* KNaCuF₆ in P312: DFT-r2SCAN conduction-band effective mass parallel to the ab plane 50 m_0, effective electron mass in the c direction 32 m_0
* Ca₃AuGa₃Ge₂ in P6̄2m: DFT-r2SCAN ρ × λ (worst axis) 39.2 ×10⁻¹⁶ Ω m²
* La₂AuGa₄Al₃ in P4̄m2: DFT-r2SCAN hyperbolic bandwidth 0.00 eV, average interband ε₂ between 800 and 2500 nm 45
* Cs₂VH₄F₁₀ in P2₁/c: r2SCAN+U shifted to the HSE06 gap photon energy at which the direct absorption coefficient reaches 1 μm⁻¹ 6.21 eV, theoretical absorption threshold measured from the band-gap energy 2.65 eV, photon energy at which the direct absorption coefficient reaches 10 μm⁻¹ 6.54 eV, direct absorption coefficient at 589 nm 0.00 per μm, photovoltaic efficiency limit of a 0.5 μm film from direct optical transitions 0.0 %
* Co₂Ni₂Pt in C2/m: DFT-r2SCAN shortest Co–Co bond length 2.45 angstrom, shortest Ni–Ni bond length 2.47 angstrom, NN Ni–Pt separation 2.54 angstrom
* HgCd₅Cl₁₂ in C2/m: r2SCAN+rVV10 hull distance 6 meV atom⁻¹, cohesive energy Ec 2.61 eV atom⁻¹, mass density 4.42 g/cm3, ΔEf with SOC -1.322 eV atom⁻¹
* SrLaAg4 in Immm: DFT-r2SCAN ħω_p 4.12 eV, root-mean-square Fermi velocity 4.57 ×10⁵ m/s, ρ0λ product 15.2 ×10⁻¹⁶ Ω m², minimum unscreened plasma frequency 3.43 eV, maximum plasma energy ħω_p 4.63 eV, ρ × λ (best axis) 12.9 ×10⁻¹⁶ Ω m²
* SnAs₂Te₄ in R3̄m: r2SCAN+rVV10 hull distance 30 meV atom⁻¹, cohesive energy Ec 2.86 eV atom⁻¹, mass density 6.35 g/cm3, ΔEf with SOC -0.052 eV atom⁻¹